Calculated properties

DFT-r2SCAN predicts that polar orthorhombic (Pca21) ZrO2 with Sc on 6.25% of the cation sites and H on 3.12% of the anion sites (stress-free, one quasi-random Zr30Sc2O62H2 cell) (remark: not checked against measurements) has a lattice constant a of 5.275 Å, a b-axis lattice constant of 5.067 Å and a lattice parameter c of 5.100 Å. B3LYP-D4/C-PCM with no outer waters predicts that aqueous-phase [MoO(C₃H₂O₄)(OH)(H₂O)₂] (distorted octahedral, doublet, ligand bound by 2 carboxyl O; ligand, in any protonation state: malonate) has an O-H bond distance (most positive H) of 0.974 Å, a vibrational zero-point energy of 315.4 kJ/mol and a coordination number of Mo of 6. RPBE gives cubic ScAl₃ (Pm3̄m, #221) (L1_2 structure, uniaxial tension along [221], all other stress components relaxed) a true stress in tension at 1% strain of 1.59 GPa, a true stress in tension at 2.5% strain of 3.69 GPa, a true stress in tension at 5% strain of 6.42 GPa, a true stress in tension at 7.5% strain of 8.13 GPa, a true stress in tension at 10% strain of 8.72 GPa and a true stress in tension at 12.5% strain of 9.42 GPa. rev-vdW-DF2 gives SiH₃N(CH₃)₂ adsorbed on a silicon-terminated C54 TiSi₂(111) surface already carrying 8.8 CH₃ per square nanometer (slab cell with a surface area of 1.36 nm²) (remark: this method missed its lab check on clean surfaces; the surface itself rearranges; an adsorbed state may be short-lived; it may split as it lands; may include a further rebuilding of the surface) a ΔE_ads (negative for stable adsorption) of -0.35 eV. HSE06 + transition-state theory with r2SCAN prefactors predicts that oxygen vacancy in amorphous gallium–zinc oxide (Ga:Zn atomic ratio 1:5) (150-atom supercell, sample 4) (remark: a learned potential made the glass; not checked against measurements) has a log D0 (base 10, D0 in cm²/s) from the Arrhenius relation D = D0 exp(-Ea/kT), q = +2, 100 to 400 °C of -0.7. DFT-PBEsol gives the band of the La-O stretch of OH bonded to two La and Mo (mixed with the antisymmetric La-O stretch of O bonded to three La and Mo; one mode per cell) at the reacting site after the step O-H* + MoO2Cl2 → O-MoO2Cl* + HCl on hydroxylated hexagonal La₂O₃(0001) with 10.0 × 10¹⁴ OH per cm² (1.2 nm² per periodic cell) (remark: such values missed their lab check in r2SCAN+rVV10; one of several forms of this termination; the product may have lower forms) a ν̃_harm of 384 cm^-1. r2SCAN on HSE06 geometries predicts that the (Al_Zn + Li_Zn) complex in monoclinic ZnGaInO₄ (P2/m, #10) (Ga and Zn ordered in rows, charge +1, spin 1/2, about C1 symmetry, nucleus: O with 2 Ga at 1.85 to 2.12 Å and 2 Zn at 2.06 to 2.08 Å, 2.6 Å from the atom with the most spin) (remark: in a test radical the isotropic part was over 25% off the all-electron value) has a ¹⁷O Fermi contact term of -11.1 MHz and a ¹⁷O anisotropic hfi parameter (A∥ − a)/2 of -16.4 MHz. RPBE on r2SCAN geometries gives interstitial In in amorphous WSi₂ (initially placed in the largest voids and relaxed, averaged over sites) (remark: the same calculation in r2SCAN missed its lab check; a learned potential made the glass; single hops understate the barrier to diffusion) an energy barrier of the most facile single hop of 1.00 eV and an E_sol at the saddle point of the easiest hop, referenced to bulk In of 2.37 eV.